HSE06 predicts that single Hf adatom on a freestanding 1T-PtSe$_2$ monolayer (remark: the same atoms are lower as another defect; not checked against measurements) has a binding energy of the free neutral atom to the sheet (positive if bound) of 6.29 eV. HSE06 predicts that free-standing 2H-MoSe$_2$ monolayer with an adsorbed P atom (remark: the same atoms are lower as another defect; not checked against measurements) has a binding energy of the free neutral atom to the sheet (positive if bound) of 0.23 eV. rev-vdW-DF2 gives an adatom of Cl on free-standing monolayer 2H-MoS2 (remark: not checked against measurements) a binding energy of the free neutral atom to the sheet (positive if bound) of 0.98 eV. r²SCAN+rVV10 predicts that interstitial boron within the layer of free-standing single-layer 2H-WS$_2$ (remark: the same atoms are lower as another defect; not checked against measurements) has a binding energy of the free neutral atom to the sheet (positive if bound) of 2.05 eV. r²SCAN+rVV10 predicts that an adatom of H on free-standing monolayer 2H-MoTe2 (remark: the same atoms are lower as another defect; not checked against measurements) has a binding energy of the free neutral atom to the sheet (positive if bound) of 0.75 eV. r²SCAN+rVV10 predicts that an adatom of Cu on free-standing monolayer 1T-SnS2 (remark: not checked against measurements) has a binding energy of the free neutral atom to the sheet (positive if bound) of 3.21 eV. rev-vdW-DF2 predicts that hafnium adatom on free-standing monolayer hexagonal BN (remark: not checked against measurements) has a binding energy of the free neutral atom to the sheet (positive if bound) of 0.80 eV. r²SCAN+rVV10 predicts that the S adatom adsorbed above the outer Se atomic plane of free-standing monolayer Janus 2H-MoSSe (remark: not checked against measurements) has a binding energy of the free neutral atom to the sheet (positive if bound) of 1.74 eV. rev-vdW-DF2 predicts that an adatom of Ti on free-standing monolayer GaSe (remark: the same atoms are lower as another defect; not checked against measurements) has a binding energy of the free neutral atom to the sheet (positive if bound) of 3.45 eV. rev-vdW-DF2 predicts that free-standing 2H-WSe$_2$ monolayer with an adsorbed Li atom (remark: depends on the cell's size; a carrier spreads over the cell; not checked against measurements) has a binding energy of the free neutral atom to the sheet (positive if bound) of 1.19 eV. r²SCAN+rVV10 gives substrate-free 1L-MoSi$_2$N$_4$ with one adsorbed O atom (remark: not checked against measurements) a binding energy of the free neutral atom to the sheet (positive if bound) of 2.01 eV. rev-vdW-DF2 predicts that an adatom of Sb on free-standing monolayer 1T-PtS2 (remark: not checked against measurements) has a binding energy of the free neutral atom to the sheet (positive if bound) of 1.33 eV.